First-principles data

- Rh(111) with a terrace F coverage of 1.0 nm⁻², etch step *Rh + *F → RhF(g) (the Rh is an adatom, and takes F from the terrace), in-plane supercell area: 0.99 nm2: r²SCAN+rVV10 (remark: r2SCAN+rVV10's magnetism here may be an artefact; the saddle may be that of another motion) transition-state Bader charge of the reacting F atom -0.64 e